Computed values

When Ba2Pt2I (P63/mmc) is calculated with r²SCAN+rVV10 (remark: the magnetic order is undecided), the magnetisation is 0.02 T, the size of the spin polarisation at Fermi level is 24 % and the lead of parallel spins over the best other order is 0.0 meV per magnetic atom.